Simulation summary

Q: What does r2SCAN+rVV10 give for a Cl atom (in Cl2P; bonded to P; one of 2 alike) of reacted PCl3 (split into Cl2P (on Si) and Cl (on Si)) on OH/H-terminated Si(100)-(2×1) (one of each per dimer, all OH on the same side of the dimer row) (coverage 0.85 per nm²) (remark: the surface is metastable, as it has a lower form; other products may be lower)?
A: The Cl–P bond length is 2.08 Å and the Δz above the uppermost heavy atom of the adsorbate-free surface is 1.3 Å.